First-principles data

We ran SCAN+rVV10 on La4GeSi3 in Pmm2 (remark: doubtful: it includes the strain energy of another functional's geometry) and found that its formation energy is -0.8 eV per atom.